First-principles data

1. MgYNS (P4/mmm): WC computed min. direct gap 0.895 eV
2. NaCa2SbO (P4/mmm): r2SCAN+D3(BJ) conduction-band effective mass 0.19 mₑ